Computed values

PBEsol+U predicts that Mn₂BaF₆ (P-31m, no. 162) (in the unit cell of PbMn₂F₆) has a magnetic moment of 1.11 μB/atom. LDA+SOC gives TiAuAl (P63/mmc) (-0.75% biaxial strain in the (10-10) plane) a N(E) within ~0.2 eV of E_F of 0.921 states/eV per atom. PET-OMAD-S (machine-learned potential) gives B₂SbAs (Cm, no. 8) (+1% [100] uniaxial strain) an atomic volume of 15.7 A^3/atom. PET-OMat-S (machine-learned potential) gives LaAgSb (P63/mmc) a C44 of 39.23 GPa, a VRH Poisson's ratio of 0.271, a polycrystalline P-wave velocity of 3.471 km s⁻¹, a shear sound speed (polycrystalline) of 1.945 km s⁻¹ and a Debye characteristic temperature from elastic data of 214.0 K. PBEsol predicts that Sn3Si2 (R-3m) (+2% biaxial strain in the (0001) plane) has a N(E) within ~0.2 eV of E_F of 0.046 states/eV per atom, an elastic strain energy of 8.205 meV atom⁻¹ and a half-trace of the in-plane stress tensor (compression negative) of 2.264 GPa. HSE12 gives scheelite-type samarium orthoarsenate (+1.6% (001) biaxial strain) an atomic volume of 12.4 A^3/atom. HSE06 predicts that A15 PtV₃ (Pm-3n, no. 223) (-3% [111] uniaxial strain) has a computed bandgap energy of 0.00 eV. Experimentally, unstrained PtV3 (A15, Pm-3n) has a band gap of 0 eV (a metal, no gap). PET-MAD-S 1.6+D3(BJ) (machine-learned potential) predicts that Zr2SnSSe5 (Cm) (-0.8% biaxial strain in the (001) plane) has an atomic volume of 25.0 A^3/atom.